Computed values

(11-20) Zr2PbC MAX phase surface, film thickness 5.1 Å / PET-MAD-S 1.6 (machine-learned potential) / surface formation energy 1.90 J m⁻²
(001) BaTeSe2 surface [No. 15], film thickness 10.8 Å / r²SCAN / surface formation energy 0.23 J m⁻²
(100) Hf5NbIn2 surface [No. 139], film thickness 4.3 Å / PET-OMAD-S (machine-learned potential) / surface formation energy 1.44 J m⁻²
(110) YSc4 surface [No. 139], film thickness 9.3 Å / r²SCAN / surface formation energy 1.14 J m⁻²
(100) ZrCoSi surface [No. 129], film thickness 5.6 Å / r²SCAN / surface formation energy 2.49 J m⁻²
(001) Ir2Si surface [No. 62], film thickness 3.8 Å / GGA-PBEsol / surface formation energy 2.52 J m⁻²
(110) cubic Rb3Bi surface, film thickness 12.6 Å / HISS+SOC (remark: doubtful: it includes the strain energy of another functional's geometry) / surface formation energy 0.17 J m⁻²
(001) TiSe2 surface [No. 227], film thickness 12.6 Å / HISS (remark: doubtful: it includes the strain energy of another functional's geometry) / surface formation energy 0.35 J m⁻²